Simulation summary

We ran GGA-PBEsol on Pt_Nb in hexagonal Nb3S4 [P6_3/m] (1 in 12) and found that its average DOS within approximately ±0.4 eV of the Fermi level is 0.393 states/eV per atom.

We ran r²SCAN on B_i^× in monoclinic Ti5Nb3C4 [Cm] (24-atom cell, from the pure elements) and found that its formation energy is -1.2 eV.

When Sb_Mg (site 2 of 2) in monoclinic Mg2ZnS3 [Cc] (1 in 12) is calculated with r²SCAN, the total magnetic moment per cell is 1 Bohr magnetons and the largest local magnetic moment (spin contribution) is 0.331 Bohr magnetons.

When tetragonal Ti2Ga5 (100) [P4/mbm] (9.0 Å film) is calculated with r2SCAN+SOC (remark: doubtful: it includes the strain energy of another functional's geometry), the specific surface energy is 1.6 J m⁻².

We ran HSE on V_Ca^× in tetragonal Ca2Rh3AlSi4 [P-4m2] (30-atom cell) and found that its average DOS within approximately ±0.4 eV of the Fermi level is 0.414 states/eV per atom.

When rhombohedral BaAgZn2 [R3m] is calculated with DFT-LDA (remark: doubtful: it includes the strain energy of another functional's geometry), the heat of formation is -0.2 eV per atom.

We ran r²SCAN on Sn_Ga in orthorhombic Y3GaS6 [Cmc2_1] (1 in 4) and found that its total magnetic moment per cell is 1 Bohr magnetons and its largest local magnetic moment (spin contribution) is 0.217 Bohr magnetons.

We ran PBEsol+DMFT on orthorhombic Hf3Ir3Co3AlIn2 [Imm2] and found that its largest persistent d-electron local moment in the paramagnet is 0.793 Bohr magnetons, its largest instantaneous d-shell magnetic moment is 1.543 Bohr magnetons and its mass enhancement m*/m is 2.445.

We ran HSE on V_N^× (site 3 of 3) in orthorhombic Mg2MnGaN4 [Pmn2_1] (32-atom cell, from the pure elements) (remark: doubtful: it includes the strain energy of another functional's geometry) and found that its formation energy is 1.4 eV.

We ran AM05 on V_Ta^× (site 1 of 3) in trigonal Ta3MoC2 [P3m1] (24-atom cell, from the pure elements) (remark: doubtful: it includes the strain energy of another functional's geometry) and found that its formation energy is 5.4 eV.

When Co2PdAu5Ni6 [C2] is calculated with HSE, the largest local magnetic moment (spin contribution) is 2.324 Bohr magnetons.

When Bi substituting for Te (site 3 of 3) in Hg5SSeTe3 [Cm] (1 in 9) is calculated with r²SCAN (remark: doubtful: the moment doesn't fit the electron count, so bands are partly filled on this k-mesh), the computed energy gap between occupied and unoccupied states is 0.000 eV.

When the (11-20) surface of KUF6 [R-3] (7.7 Å film) is calculated with r²SCAN, the net spin moment is 0.1 μB per atom.

When hexagonal cesium vanadium trichloride [P6_3/mmc] is calculated with PBEsol+DMFT (remark: not the ground state), the largest persistent d-electron local moment in the paramagnet is 2.950 Bohr magnetons and the largest instantaneous d-shell magnetic moment is 3.026 Bohr magnetons.

We ran optB88-vdW on V_S^× (site 1 of 4) in orthorhombic TaNb2WS8 [Imm2] (24-atom cell) (remark: doubtful: the cells may differ in a second way, such as a distortion that only some of them made, so their differences needn't come from the stated change) and found that its average DOS within approximately ±0.4 eV of the Fermi level is 0.519 states/eV per atom.

When La3Zn8In3 [C2/m] is calculated with r²SCAN, the average DOS within approximately ±0.4 eV of the Fermi level is 0.479 states/eV per atom.

We ran r2SCAN+rVV10 on O_F (site 3 of 5) in triclinic HPb2PF10 [P-1] (5% O) and found that its lattice parameter along the a axis is 4.563 Å, its lattice parameter b is 4.710 Å, its unit-cell parameter c is 8.718 Å, its average distance from the dopant site to its 3 nearest neighbors is 2.451 Å and its relative change in volume per atom is 0.933 %.

When monoclinic Al5Ga3As6Sb2 [Cm] is calculated with GGA-PBEsol (remark: doubtful: the gap is so narrow that the bands may be inverted), the hole eff. mass (directional harmonic avg.) is 0.174 m_0.

When a neutral N vacancy (site 1 of 8) in In7AlN8 [P3m1] (48-atom cell) is calculated with MS-PBEl (remark: doubtful: the moment doesn't fit the electron count, so bands are partly filled on this k-mesh), the total magnetic moment per cell is 0.750 Bohr magnetons and the largest local magnetic moment (spin contribution) is 0.068 Bohr magnetons.

When Te_Sb (next to 1 Al, 2 Ga and 1 In) in monoclinic InGa4AlSb6 [P2] (1 in 24) is calculated with PET-OMAD-S (machine-learned potential), the ΔE_sub is -0.4 eV.

When zinc blende aluminum arsenide is calculated with r2SCAN+D3(BJ)-ATM, the computed widest gap in the density of states around E_F is 1.796 eV and the computed energy gap between occupied and unoccupied states is 1.796 eV. Measurements on AlAs (F-43m) find a band gap of 2.16 eV (approximate).

When monoclinic Fe4Pt2Pd3 (100) [C2/m] (12.0 Å film) is calculated with GGA-PBEsol, the specific surface energy is 2.3 J m⁻².

We ran PET-OMat-S (machine-learned potential) on tetragonal Mg2GeSe4 [I-42m] (remark: without LO-TO splitting) and found that its highest-frequency Γ mode without LO–TO splitting is 277 cm⁻¹.

We ran PBEsol+D3 on Cl substituting for S (site 1 of 3) in wurtzite-stannite Cu2ZnGeS4 [Pmn21] (1 in 16) and found that its total magnetic moment per cell is 0.953 Bohr magnetons and its largest local magnetic moment (spin contribution) is 0.123 Bohr magnetons.

We ran HSE on rhombohedral Nb3W2Mo2 (10-11) [R-3m] (11.5 Å film) and found that its average DOS within approximately ±0.2 eV of the Fermi level is 0.665 states/eV per atom.

We ran r²SCAN on Ge3Si3C4 [Imm2] and found that its average DOS within approximately ±0.4 eV of the Fermi level is 0.122 states/eV per atom.

When the (100) surface of Y2HfGa2 [P4/mbm] (7.3 Å film) is calculated with GGA-PBEsol, the work function φ is 3.1 eV.

When a freestanding sheet of monoclinic Sn4SSe7 [Cm] (1 layer) is calculated with GGA-PBEsol (remark: doubtful: it includes the strain energy of another functional's geometry), the heat of formation is -0.4 eV per atom.

We ran r2SCAN+rVV10 on In_Bi in cubic RbBi2 [Fd-3m] (1 in 16) (remark: doubtful: it includes the strain energy of another functional's geometry) and found that its ΔE_sub is 0.5 eV.

When cubic Cs2TaBr6 [Fm-3m] is calculated with r²SCAN, the average DOS within approximately ±0.4 eV of the Fermi level is 0.801 states/eV per atom.

We ran DFT-LDA on tetragonal SbVO4 [I4_1/a] and found that its computed band gap is 0.9 eV.

We ran r2SCAN+rVV10 on Si substituting for P in H2MnPCO6 [C2/m] (1 in 4) and found that its computed widest gap in the density of states around E_F is 1.961 eV and its computed energy gap between occupied and unoccupied states is 0.000 eV.